DFT results

Ni2Cu4Al9 (space group P-3m1), at 20 GPa | WC | electronic density of states near the Fermi level (within about 0.4 eV): 0.208 states/eV per atom
BaScTi2O6 (space group P4/mmm) | MACE-MPA-0 (machine-learned potential) (remark: without LO-TO splitting) | highest-frequency Γ mode without LO–TO splitting: 721 cm⁻¹
Rh4Fe (space group R-3m), at 12 GPa | DFT-PBEsol | lattice parameter a: 2.621 Å | c-axis lattice parameter: 31.77 Å | density ρ: 12.32 g/cm³ | mean NN distance: 2.564 Å | minimum distance from Rh to its nearest neighbors: 2.526 Å | d_max from Rh to its first coordination shell: 2.667 Å
Ba2Y2S5 (space group Ima2) | B3LYP | calculated E_gap: 3.37 eV
RbAsH4 (space group C2) | DFT-PBEsol | volume per atom: 17.2 Å³ per atom
Sn3S2Se4 (space group P3m1) | MACE-MPA-0+D3(BJ) (machine-learned potential) | wavenumber of the lowest-lying optical phonon at the Brillouin zone centre (negative if imaginary): 18.45 cm⁻¹
Ag3GeF7 (space group R3m), uniaxial [11-20] strain of +3%, laterally clamped | DFT-HSE06 | calculated minimum direct band gap: 2.719 eV
SrCa2Te3 (space group P-3m1) | HSE12s | calculated minimum direct band gap: 3.342 eV | optical transition energy (median): 5.810 eV
YZn2Al (space group P6_3/mmc) | DFT-PBEsol | wavenumber of the lowest-lying optical phonon at the Brillouin zone centre (negative if imaginary): 92.65 cm⁻¹
CoPtPd2Si5 (space group P3m1), +3% uniaxial strain along [0001], other dimensions held | HSEsol+SOC | calculated E_gap: 0.00 eV
Ir3Co4Ru (space group Cm) | DFT-PBEsol | ΔEf: 0.06 eV atom⁻¹
C2H6Hg2O6S2 (space group C2/c), at 6 GPa | DFT (LDA) | calculated E_gap: 3.12 eV
Mg2SnS4 (space group I-42m) | GLLB-SC | calculated E_gap: 4.61 eV [experiment: Mg2SnS4 (orthorhombic, Pnma): band gap 2.05 eV (approximate)]
CsClF6 (space group R-3) | MVS (remark: doubtful) | average electron effective mass: 3.41 m0
Li3TaS3Te (space group R3m) | MACE-MPA-0 (machine-learned potential) | volume per atom: 30.6 Å³ per atom
ordered TiSe0.5S0.5 (space group P-3m1) | SOGGA | electronic density of states near the Fermi level (within about 0.4 eV): 0.672 states/eV per atom
Ba3Pb2Si2 (space group Immm), constrained to the Ba3Ge2Si2 lattice | DFT-r2SCAN | mean NN distance: 2.869 Å | mean bond length between the Pb site and its 2 nearest neighbours: 2.623 Å
Pt2In (space group P63/mmc) | DFT (LDA) | electronic density of states near the Fermi level (within about 0.2 eV): 0.313 states/eV per atom
RbBeAs (space group P6_3/mmc), constrained to the RbBeP lattice | DFT-HSE06 | bulk modulus: 58 GPa
NdMgPO (space group R-3m), +0.8% biaxial strain in the (11-20) plane | DFT-PBEsol | volume per atom: 18.4 Å³ per atom
LaMnTiSn2 (space group I-4m2) | MS-PBEl (remark: doubtful: it includes the strain energy of another functional's geometry) | ΔEf: -0.45 eV atom⁻¹
Li4Cl2IBr (space group I-4) | DFT (LDA) | calculated E_gap: 4.62 eV
AgCo2Cu2Al5 (space group C2/m) | MACE-MPA-0 (machine-learned potential) | ΔEf: -0.29 eV atom⁻¹
Zn3STe2 (space group C222), (001) biaxial strain, ε = -1.5% | HSEsol | calculated E_gap: 1.09 eV
BaLuTe2H (space group P4/mmm) | DFT-HSE06 | calculated E_gap: 1.54 eV
Y2Ni3SnGe4 (space group P-4m2) | DFT-r2SCAN | electronic density of states near the Fermi level (within about 0.2 eV): 0.300 states/eV per atom
BaTlO3 (space group Pm-3m) | optB88-vdW | volume per atom: 16.8 Å³ per atom
BaRu2SiP (space group I4mm) | DFT-HSE06 | C33: 80.93 GPa | C44: 49.60 GPa | Poisson's ratio (Voigt–Reuss–Hill average): 0.191 | polycrystalline longitudinal sound velocity: 4.962 km s⁻¹ | transverse acoustic velocity vT in polycrystalline form: 3.066 km s⁻¹ | θD^el: 372.0 K
Ca2NiN2 (space group C2/m), +1% uniaxial strain along [010], other dimensions held | optB88-vdW | electronic density of states near the Fermi level (within about 0.2 eV): 0.379 states/eV per atom
HfZrV2O8 (space group P422) | DFT-r2SCAN | volume per atom: 10.3 Å³ per atom
RbAsS3 (space group Immm) | DFT-r2SCAN | average electron effective mass: 0.99 m0
MgSn2P2 (space group R-3m) | DFT-PBEsol | C33: 80.04 GPa | C44: 38.72 GPa | Poisson's ratio (Voigt–Reuss–Hill average): 0.274 | polycrystalline longitudinal sound velocity: 4.512 km s⁻¹ | transverse acoustic velocity vT in polycrystalline form: 2.516 km s⁻¹ | θD^el: 298.4 K